First-principles data

[PBEsol] Nb2C [P-3m1]: shear modulus G = 66 GPa, modulus of elasticity = 182 GPa
[r2SCAN+rVV10] SnHfO4 [Cmmm]: Fröhlich coupling constant for electrons = 1.47, large-polaron binding energy E_p (electrons) = 113.3 meV, large-polaron mass m_pol (electrons) = 0.479 m_0, dimensionless Fröhlich parameter α (holes) = 3.22, hole Fröhlich polaron binding energy E_pol = 255.0 meV, hole large-polaron effective mass = 3.518 m_0
[HSE06] Ag4SO4Te [P213]: computed band gap = 1.82 eV
[r2SCAN+rVV10] HgBiO3 [R3]: heat of formation = -0.80 eV atom⁻¹
[r2SCAN] LuBiO3 [R3c]: volume = 15.2 Å³ per atom
[r2SCAN] (210)-oriented Ag2Se surface [Pnma] (remark: perhaps lowered by a distortion): surface energy γ = 0.38 J/m2
[r2SCAN+rVV10] Sc10Sb3Te3 [P21/m]: heat of formation = -1.00 eV atom⁻¹
[r2SCAN+rVV10] (111)-oriented beta-Li3Sb surface (remark: may be polar): surface energy γ = 0.85 J/m2
[the study of adsorption in HSE06 (starting from r2SCAN's structures)] (01-11)-oriented hexagonal La2O3 surface [P-3m1]: ΔE_ads(OH) at the HSE06 level = 1.25 eV
[r2SCAN] ZrY2O5 [Cmcm]: K_0 = 150 GPa
[r2SCAN+rVV10] AlW2Si3 [P3112]: volume = 13.7 Å³ per atom
[r2SCAN] (100)-oriented Al3Sc9N2 surface [P4/mmm]: surface energy γ = 1.43 J/m2